[r2SCAN+rVV10 with HSE06 band edges] TiO₂ (110) (brookite structure)–Cr (110) interface: electron barrier = 0.303 eV
[r2SCAN+rVV10] P-6m2 LiPd(10-10) on Fd-3m MgAl2O4(110): shortest distance across = 1.94 Å, interface dipole = 1.15 eV
[r2SCAN+rVV10] Ni₃Sn₄ (001) (C2/m) on a HfO₂ (100) (P4₂/nmc) substrate (remark: this method failed a lab check: work of separation): work of separation = 0.930 J/m²
[r2SCAN+rVV10 with HSE06 band edges] Ni₃P (100) (I4̄)/Sr₂TiO₄ (001) (I4/mmm) interface (remark: this method failed a lab check: a barrier's change between two metals on one substrate): electron barrier = 0.518 eV, hole barrier = 3.02 eV
[r2SCAN+rVV10] Cu (111) (Fm3̄m) on a MgB₉N (0001) (R3̄m) substrate (remark: this method failed a lab check: work of separation): work of separation = 2.83 J/m²
[r2SCAN+rVV10] Pa₃Al (Pm3̄m, cubic), partner: Al(001), face: (1 0 0): work of adhesion to Al(001) by r2SCAN+rVV10 = 2.84 J/m², wetting ratio with Al(001) by r2SCAN+rVV10 = 1.16
[r2SCAN+rVV10 with HSE06 band edges] film of CdTe (110) (F4̄3m) on MgWO₄ (010) (P2/c): valence offset (film less substrate) = 2.55 eV, conduction offset (film less substrate) = -0.967 eV
[r2SCAN+rVV10] LaRh (010) (Cmcm) on a SrTiO₃ (100) (Pm3̄m) substrate: shortest distance across = 2.69 Å, interface dipole = -1.25 eV